[DFT-r2SCAN] LiNi2As2 [I4/mmm]: density = 6.021 g/cm³, mean distance to the nearest neighbour = 2.457 Å, lattice constant a = 3.905 Å, lattice constant c = 9.915 Å, mean distance from the Li site to its 16 nearest neighbours = 3.090 Å
[PET-OMat-S (machine-learned potential)] Zr5Ti3Co2Ag6 [No. 107]: volume = 18.0 Å³/atom
[r2SCAN+D3(BJ)] SeO2Cl2 [No. 43], at 8 GPa: computed band gap = 2.64 eV
[DFT-r2SCAN] In3Al2BSb6 [No. 156]: computed band gap = 0.00 eV
[MACE-MPA-0 (machine-learned potential)] YGa3 [Pm-3m]: volume = 19.6 Å³/atom
[WC] TaNb3As2P2 [No. 5], +4.5% biaxial strain in the (001) plane: density of states within about 0.2 eV of the Fermi level = 0.205 states/eV per atom
[DFT-r2SCAN] Sr2Ca2MgCdP4 [No. 8], +2% uniaxial strain along [100]: electron effective mass = 0.38 m_e
[PET-OMat-S+D3(BJ) (machine-learned potential)] Sr2SI2 [No. 164]: volume = 36.2 Å³/atom
[DFT-PBEsol] Fe3MnNi12 [P4/mmm]: elastic constant C13 = 176.9 GPa, elastic constant C33 = 313.6 GPa, elastic constant C44 = 153.9 GPa, largest spin moment on one atom = 3.214 μB, Poisson's ratio (Hill average) = 0.286, longitudinal speed of sound in a polycrystal = 6.391 km/s
[DFT-r2SCAN] Y3CuS6 [No. 2]: formation energy = -1.78 eV/atom
[HSE06+BSE] CaS2C2O6Cl6 [No. 148]: binding energy of the lowest direct exciton = 2.255 eV, energy of the lowest bright exciton = 5.473 eV, refractive index at 589 nm with excitons = 1.784
[DFT-HSE06] Nb2SSeTe2 [No. 156], -0.5% biaxial strain in the (0001) plane: density of states within about 0.4 eV of the Fermi level = 0.646 states/eV per atom
[PBEsol+D3] Ca4N2HBr [R-3m]: shear modulus (Hill average) = 43.33 GPa, Young's modulus (Hill average) = 105.2 GPa, elastic constant C11 = 143.2 GPa, elastic constant C12 = 39.09 GPa, elastic constant C13 = 27.77 GPa
[PET-OMAD-S+D3(BJ) (machine-learned potential)] CB4Cl6O [No. 160], +4.5% shear strain between [11-20] and [0001]: energy relative to the unstrained cell = 0.204 meV/atom, shear stress = 0.103 GPa
[DFT-HSE06] MoMnCrO6 [No. 149] (remark: not the ground state): computed band gap = 0.00 eV
[MS-B86bl] FePt2Pd [No. 47]: formation energy = -0.22 eV/atom